When an O atom (bonded to 2 In and 1 Zn; 4.00 Å from the defect) at an O vacancy (charge +2; the missing O was bonded to 3 Ga; nearest metals Ga at 1.7 Å, Ga at 2.1 Å, Ga at 2.7 Å, Ga at 2.7 Å and In at 3.3 Å) in a-InGaZnO$_{4}$ (cooling rate 3 K/ps) is calculated with DFT (r2SCAN) (remark: such values missed their lab check; a learned potential made the glass; includes a lasting rearrangement of the glass), the electric quadrupole coupling constant C_Q of the O-17 nucleus is 6.15 MHz and the η (EFG) is 0.32.